With r²SCAN, we obtain for Y2PtGa3 [Fmmm, No. 69] a density of electronic states at εF of 0.39 per eV per atom.